Calculations on tris(tert-butoxy)(hydroxy)silane adsorbed on methylated amorphous SiO2 as a model for SiOCH, with 2.8 Si–CH3 nm⁻² and 1.4 OH nm⁻² (lateral cell area 1.45 nm², under 10 Pa of gas) with transition-state theory on r2SCAN+rVV10 (remark: not checked against measurements; one patch of a glass that a learned potential made; the slab may have a lower form) yield a log10 θ_mol,eq (fractional, non-reactive) at 250 °C of -6.3.
Calculations on H2 adsorbed on a full inhibitor layer of methanethiol (bound by MeSH → CH3S* + ½ H2; 6.1 per nm²) on clean Cu(111) (lateral cell area 1.48 nm², under 10 Pa of gas) with transition-state theory on optB88-vdW//r2SCAN+rVV10 (remark: r2SCAN+rVV10 missed its lab check on layers' densities and losses) yield a log10 θ_mol,eq (fractional, non-reactive) at 250 °C of -7.7.